Relaxed structures from a DFT study of gaseous TeH(hmds); name: (bis(trimethylsilyl)amido)hydridotellurium

They can include metastable forms and fragments. An ion may have rearranged or come apart. Learned potentials proposed many of the starting structures.

The neutral form of TeH(hmds) (6 C, 19 H, 1 N, 2 Si and 1 Te atoms, singlet), relaxed in ωB97X-D3(BJ):
29
pbc="F F F"
Te 0.036 -1.939 2.061
H -1.589 -2.199 1.808
C -1.922 1.158 1.595
Si -0.105 1.047 1.158
C 0.242 2.297 -0.192
C 0.934 1.514 2.642
N 0.3 -0.564 0.619
Si 0.337 -1.113 -1.039
C 0.754 -2.933 -1.136
C 1.648 -0.198 -2.016
C -1.343 -0.846 -1.826
H -2.181 0.497 2.437
H -2.549 0.877 0.734
H -2.185 2.189 1.884
H -0.324 2.104 -1.116
H 1.312 2.346 -0.443
H -0.061 3.29 0.178
H 0.737 2.562 2.92
H 0.716 0.885 3.517
H 2.007 1.422 2.41
H 1.699 -3.165 -0.619
H 0.874 -3.201 -2.2
H -0.029 -3.576 -0.71
H 1.791 -0.704 -2.985
H 1.387 0.848 -2.223
H 2.612 -0.213 -1.483
H -2.12 -1.399 -1.274
H -1.628 0.217 -1.832
H -1.352 -1.202 -2.869

The cation of TeH(hmds) (6 C, 19 H, 1 N, 2 Si and 1 Te atoms, charge +1, doublet), relaxed in ωB97X-D3(BJ):
29
pbc="F F F"
Te 0.91 -1.995 1.695
H 0.738 -1.109 3.086
C 0.988 1.53 2.536
Si -0.181 1.018 1.18
C -1.901 0.706 1.809
C -0.131 2.278 -0.18
N 0.383 -0.575 0.506
Si 0.245 -1.06 -1.241
C -1.538 -0.86 -1.713
C 0.737 -2.858 -1.331
C 1.428 -0.037 -2.235
H 2.043 1.402 2.246
H 0.82 1.027 3.5
H 0.832 2.607 2.715
H -1.918 -0.067 2.593
H -2.577 0.391 1
H -2.309 1.631 2.248
H -0.545 3.213 0.233
H 0.899 2.491 -0.502
H -0.734 2.019 -1.06
H -2.187 -1.491 -1.087
H -1.669 -1.182 -2.759
H -1.892 0.178 -1.642
H 0.663 -3.149 -2.393
H 1.78 -3.052 -1.034
H 0.068 -3.538 -0.779
H 1.118 1.011 -2.336
H 2.441 -0.064 -1.804
H 1.489 -0.465 -3.249

The anion of TeH(hmds) (6 C, 19 H, 1 N, 2 Si and 1 Te atoms, charge -1, doublet), relaxed in ωB97X-D3(BJ):
29
pbc="F F F"
Te -2.748 -1.339 0.757
H -3.468 -0.454 -0.438
C 0.085 0.539 2.71
Si -0.31 1.179 0.972
C -1.744 2.392 1.16
C 1.186 2.248 0.497
N -0.634 -0.016 -0.156
Si 0.248 -1.12 -1.055
C 1.828 -0.367 -1.795
C -0.725 -1.777 -2.533
C 0.844 -2.634 -0.087
H 0.956 -0.138 2.681
H -0.771 -0.027 3.112
H 0.314 1.366 3.406
H -2.648 1.867 1.508
H -1.977 2.859 0.188
H -1.5 3.192 1.881
H 1.292 3.098 1.195
H 2.123 1.668 0.526
H 1.073 2.653 -0.522
H 1.599 0.551 -2.362
H 2.313 -1.084 -2.482
H 2.556 -0.105 -1.011
H -0.119 -2.479 -3.132
H -1.633 -2.298 -2.194
H -1.035 -0.943 -3.185
H 1.466 -2.321 0.769
H -0.016 -3.198 0.309
H 1.445 -3.312 -0.72

The neutral form of Te(hmds) (6 C, 18 H, 1 N, 2 Si and 1 Te atoms, doublet), relaxed in ωB97X-D3(BJ):
28
pbc="F F F"
Te 0.888 -1.793 -2.156
C -1.585 -1.042 1.689
Si 0.117 -1.256 0.94
C 1.395 -0.319 1.939
C 0.531 -3.074 1.005
N 0.139 -0.651 -0.71
Si -0.092 1.024 -1.194
C -1.1 1.117 -2.764
C 1.578 1.827 -1.436
C -1.028 1.97 0.124
H -1.848 0.007 1.878
H -1.627 -1.576 2.652
H -2.355 -1.476 1.032
H 1.404 -0.672 2.983
H 2.4 -0.482 1.518
H 1.207 0.765 1.953
H -0.165 -3.678 0.403
H 0.448 -3.403 2.055
H 1.55 -3.289 0.656
H -1.359 2.168 -2.973
H -2.04 0.552 -2.657
H -0.557 0.717 -3.632
H 1.465 2.881 -1.737
H 2.156 1.309 -2.217
H 2.164 1.8 -0.503
H -2.063 1.61 0.227
H -1.074 3.026 -0.188
H -0.55 1.94 1.114

The cation of Te(hmds) (6 C, 18 H, 1 N, 2 Si and 1 Te atoms, charge +1, triplet), relaxed in ωB97X-D3(BJ):
28
pbc="F F F"
Te 0.184 -1.84 -2.158
C 1.278 -0.135 1.951
Si 0.191 -1.277 0.977
C 0.97 -2.961 0.798
C -1.533 -1.415 1.645
N 0.058 -0.604 -0.707
Si -0.179 1.151 -1.124
C 1.48 1.969 -1.002
C -1.436 1.84 0.051
C -0.807 1.183 -2.879
H 2.284 -0.058 1.512
H 1.388 -0.544 2.968
H 0.859 0.877 2.05
H 1.121 -3.376 1.809
H 0.333 -3.686 0.264
H 1.96 -2.926 0.317
H -2.015 -0.436 1.774
H -1.499 -1.904 2.633
H -2.169 -2.032 0.991
H 1.391 3.017 -1.331
H 2.22 1.477 -1.653
H 1.873 1.974 0.025
H -1.607 2.898 -0.207
H -1.106 1.81 1.099
H -2.401 1.317 -0.031
H -0.068 0.827 -3.616
H -1.022 2.231 -3.146
H -1.746 0.622 -3.008

The anion of Te(hmds) (6 C, 18 H, 1 N, 2 Si and 1 Te atoms, charge -1, singlet), relaxed in ωB97X-D3(BJ):
28
pbc="F F F"
Te 2.099 -1.157 -1.636
C -1.047 -0.511 2.082
Si 0.343 -1.197 0.996
C 1.881 -1.143 2.079
C -0.11 -3 0.705
N 0.532 -0.332 -0.455
Si -0.119 1.056 -1.19
C -0.861 0.693 -2.88
C 1.147 2.434 -1.385
C -1.532 1.82 -0.189
H -0.857 0.524 2.405
H -1.116 -1.138 2.989
H -2.026 -0.54 1.579
H 1.729 -1.716 3.011
H 2.743 -1.56 1.537
H 2.121 -0.101 2.347
H -1.06 -3.068 0.149
H -0.227 -3.535 1.663
H 0.667 -3.497 0.106
H -1.28 1.61 -3.33
H -1.67 -0.051 -2.788
H -0.096 0.278 -3.553
H 0.698 3.318 -1.872
H 1.999 2.086 -1.986
H 1.532 2.739 -0.397
H -2.373 1.123 -0.051
H -1.91 2.698 -0.743
H -1.206 2.166 0.804
